Computed values

Within evGW0@r2SCAN, AgLi2LaP2 [P-3m1] (+1.5% uniaxial strain along [0001]) is found to have a theoretical smallest valence-to-conduction band gap at the same k-point of 0.695 eV.
Within HSE06+D3, S [P3221] (+2.4% shear strain between [1-100] and [11-20]) is found to have a theoretical smallest valence-to-conduction band gap at the same k-point of 3.639 eV, a strain energy Es of 0.138 meV per atom and a τ_shear of 0.082 GPa.
Within evGW0@r2SCAN, La2Ti2O7 [C2/m] is found to have a theoretical smallest valence-to-conduction band gap at the same k-point of 6.471 eV. As measured, La2Ti2O7 (P21) has an optical gap of 4.0 eV.
Within M05, Ca2Bi2O7 [C2/m] is found to have a theoretical smallest valence-to-conduction band gap at the same k-point of 3.748 eV.